First-principles data

DFT (r2SCAN) run on Co3Ir2 (R-3m, #166) finished: calculated band gap with spin-orbit coupling = 0.00 eV
DFT (r2SCAN) run on Ca2MgAg3 (P-3m1, #164) finished: interband ε2 (3 eV) = 2.2, interband ε2 (5 eV) = 3.3
hybrid DFT (HSE06) run on CuMnIrS4 (Imma) finished: calculated gap of one spin = 1.64 eV
DFT (r2SCAN) run on Ca6Ag5Sn (Immm) finished: elastic constant (C44) = 22.2 GPa, elastic constant (C55) = 12.9 GPa, elastic constant (C66) = 24.8 GPa
DFT (r2SCAN) run on Pd5TlP (P4/mmm, #123) finished: plasma frequency = 3.26 eV, rms Fermi velocity = 6.75 ×10⁵ m/s, resistivity times mean free path = 32.7 ×10⁻¹⁶ Ω m², lowest plasma frequency = 3.01 eV, highest plasma frequency = 3.70 eV, resistivity times mean free path along best axis = 23.8 ×10⁻¹⁶ Ω m²
DFT (r2SCAN) run on Sr2Ag9Zn6 (P6/mmm) finished: resistivity times mean free path along worst axis = 22.7 ×10⁻¹⁶ Ω m²
DFT (r2SCAN) run on CaNiSb (I41md, #109) finished: unscreened plasma energy of free electrons = 3.72 eV, lowest plasmon = 13.42 eV, plasmonic quality −ε1/ε2 at 633 nm = 0.57, sunlight absorbed by an opaque piece = 51 %, daylight through a 10 nm film = 49 %, width of hyperbolic range = 0.00 eV
DFT (r2SCAN) run on PbMgF6 (R-3) finished: hole mass (in the ab plane) = 8.8 m_e, hole mass (along c) = 10 m_e